DFT results

PBEsol run on Ga2TeSe, atomically thin sheet, in-plane strain: +2%, biaxial (remark: doubtful) finished: ionisation energy = 5.7 eV
PBE+D3 run on Al2MgS4, atomically thin sheet finished: ionisation energy = 5.4 eV
revTPSS run on CdCl2, sheet finished: ionisation energy = 8.1 eV
PBE run on CdMgCl4, atomically thin sheet, using the MgZnCl4 cell parameters finished: ionisation energy = 7.8 eV